Computed values

1. cubic TiRuNiAl (space group F-43m), neutral Al antisite on the Ti site, supercell of 32 atoms: BLYP near-Fermi-level density of states (DOS, window half-width ≈ 0.4 eV) 0.649 states/eV per atom